Simulation summary

At the r2SCAN ΔSCF on r2SCAN+rVV10 geometries level, a surface O atom (bonded to H and Si, and to Ga of the adsorbate; donating an H bond to O; 0.3 Å below the adsorbate-free surface's top heavy atom) beside intact adsorbed GaMe2Cl on α-cristobalite SiO2(101) with 4.9 single silanols per nm² (coverage 0.61 per nm²) (remark: its lab check passed, but had no case like this) shows an O 1s BE (vs. E_vac of the adsorbate-free surface, one-point calibration to experiment) of 539.13 eV, a binding energy offset of the oxygen 1s photoemission peak from the substrate's own peak of 1.16 eV, an O 1s initial-state shift vs. the substrate line of 1.11 eV and a final-state (screening) contribution to the O 1s binding energy shift from the substrate line of 0.05 eV.
At the HSE06 ΔSCF on r2SCAN+rVV10 geometries level, a surface O atom (bonded to Ti, and to Zr of the adsorbate; accepting an H bond from O; 0.1 Å above the adsorbate-free surface's top heavy atom) beside reacted ZrCp(NMe2)3 (turned into C11H24N3Zr (with H from the slab, on O)) on hydroxylated anatase TiO2(001), with 4.7 terminal OH per nm² (coverage 0.78 per nm²) (remark: its lab check passed, but had no case like this; the real surface's full reconstruction is left out; other products may be lower) shows an O 1s BE (vs. E_vac of the adsorbate-free surface, one-point calibration to experiment) of 535.23 eV and a binding energy offset of the oxygen 1s photoemission peak from the substrate's own peak of -0.52 eV.
At the PBEsol ΔSCF on r2SCAN+rVV10 geometries level, a surface O atom (bonded to 3 Hf, and to Co of the adsorbate; 1.2 Å below the adsorbate-free surface's top heavy atom) beside the adsorbed product of the step Co(CO)3(NO) → Co(CO)2(NO)* + CO on hydroxylated monoclinic HfO2(-111), with 2.3 terminal OH and 2.3 bridging OH per nm² (coverage 0.76 per nm²) (remark: its lab check passed, but had no case like this; the product may have lower forms; less sure, as electrons probably drifted into a level that the hole pulls down) shows an O 1s BE (vs. E_vac of the adsorbate-free surface, one-point calibration to experiment) of 535.80 eV and a binding energy offset of the oxygen 1s photoemission peak from the substrate's own peak of 0.46 eV.
At the HSE06 ΔSCF on r2SCAN+rVV10 geometries level, a surface O atom (bonded to H and Zn; accepting an H bond from O; 0.6 Å above the adsorbate-free surface's top heavy atom) beside the adsorbed product of the step O-H* + ZrCp(NMe2)3 → O-Zr(C5H5)(NMe2)2* + HNMe2 on hydroxyl-covered wurtzite-type ZnO(0001) bearing 5.6 bridge-bonded OH groups per square nanometer (surface coverage 0.92 nm⁻²) (remark: its lab check passed, but had no case like this; the slab has an unscreened polarization field; the slab's own field lowers the top's lines by roughly 0.2 eV against the substrate's; the product may have lower forms) shows an O 1s BE (vs. E_vac of the adsorbate-free surface, one-point calibration to experiment) of 533.66 eV and a binding energy offset of the oxygen 1s photoemission peak from the substrate's own peak of 0.54 eV.
At the PBEsol ΔSCF on r2SCAN+rVV10 geometries level, a surface O atom (bonded to O and 3 Al; 3.6 Å below the adsorbate-free surface's top heavy atom) beside reacted F2 (split into 2 × F (on Al)) on amorphous Al₂O₃ with 7.2 F atoms/nm² (surface coverage 0.90 nm⁻²) (remark: its lab check passed, but had no case like this; one small patch, and a learned potential made the glass; the surface is metastable, as it has a lower form; other products may be lower; less sure, as electrons probably drifted into a level that the hole pulls down) shows an O 1s BE (vs. E_vac of the adsorbate-free surface, one-point calibration to experiment) of 539.22 eV and a binding energy offset of the oxygen 1s photoemission peak from the substrate's own peak of 1.48 eV.
According to PBEsol ΔSCF on r2SCAN+rVV10 geometries, a surface O atom (bonded to 3 Zr, and to Zn of the adsorbate; 0.3 Å below the adsorbate-free surface's top heavy atom) beside the adsorbed product of the step ZnEt* → Zn* + Et* (earlier: ZnEt2 dissociates at its bond to Et) on bare m-ZrO₂(1̄11) surface (surface coverage 0.75 nm⁻²) (remark: its lab check passed, but had no case like this; the product may have lower forms) has an O 1s BE (vs. E_vac of the adsorbate-free surface, one-point calibration to experiment) of 535.49 eV and a binding energy offset of the oxygen 1s photoemission peak from the substrate's own peak of 0.15 eV.